Computed values

the gas-phase reaction Si(CH3)3(OCH3) + cyclo[OSiH2OSiH2] → Si(CH3)3(OSiH2OSiH2OCH3), second reactant: a molecular model of a siloxane ring of two Si; surface modeled: silica | ωB97X-D3(BJ) | Hirshfeld charge on the less positive Si at the reaction site in the product 0.45 e | Hirshfeld charge on the more positive Si at the reaction site in the product 0.47 e